Within hybrid DFT (HSE06), Mg on In's site next to Mg on In's site in bixbyite In2O3 [Ia-3] is found to have a magnetic moment (q = 0) of 0 μB and a magnetic moment (q = -2) of 0 μB.
Within hybrid DFT (HSE06), O_N-V_N in sinoite (disilicon dinitride oxide) is found to have a metastable ε(2+/+) − E_v of 2.09 eV, a metastable E_c − ε(2+/+) of 4.52 eV, a metastable ε(+/0) − E_v of 1.85 eV and a metastable E_c − ε(+/0) of 4.76 eV.
Within hybrid DFT (HSE06), the (210) facet of BaAg2Te2 [Pnma] (top layer Te, then Te and Ba, from the bulk band edges) is found to have an electron affinity (EA) of 3.34 eV.
Within r2SCAN with HSE06 band edges, the point defect N_S in iridium disulfide [Pnma] (site 4c at 0.26 0.25 0.68) is found to have an ε(0/-) − E_v of 0.05 eV and an E_c − ε(0/-) of 1.08 eV.
The (001) facet of Y4RhPt3 [Pmm2] (top layer Y, then Pt and Rh and, on the other side, top layer Y, then Pt and Pt) was studied in DFT (r2SCAN), where its surface energy γ̄ (mean of top and bottom surfaces) equals 1.09 J/m2 and its azimuthally averaged mean surface stress (tensile > 0) equals 1.6 N/m.
Sr_Zr-H_i in monoclinic zirconia [P2_1/c] was studied in hybrid DFT (HSE06) (remark: the host may rearrange around Sr_Zr–H_i(+2); a lower state of Sr_Zr–H_i(+2) may be missing), where its magnetic moment (q = +2) equals 1 μB.
The (110) facet of Zr3Te [I-4] (top layer Zr, then Zr and Zr) was studied in DFT (r2SCAN), where its surface energy per unit area equals 1.31 J/m2.
Within DFT (r2SCAN), an isolated V impurity in Ni4Ge3Si [P2_1/m] (remark: it replaces Ni; with a chemical potential of -0.53 eV for the replaced atom) is found to have a solution energy referenced to the solute's elemental chemical potential of 0.37 eV.
Within DFT (r2SCAN), the (10-11) facet of CaBe2As2 [P-3m1] (top layer Be, then As, from the bulk band edges) is found to have an ionisation energy of 3.73 eV.
The (101) facet of Sr2Ti2As2OF2 [I4/mmm] (top layer Sr, then F, from the bulk band edges) was studied in DFT (r2SCAN), where its electron affinity (EA) equals 2.55 eV.
The point defect V_Ta in TaRuAs [F-43m] was studied in hybrid DFT (HSE06), where its ε(2-/3-) − E_v equals 1.10 eV and its E_c − ε(2-/3-) equals 0.23 eV.
The (100) facet of ScB4 [P4/mbm] (top layer ScB, then B) was studied in DFT (r2SCAN), where its tensile surface stress τ averaged over in-plane directions equals 0.0 N/m.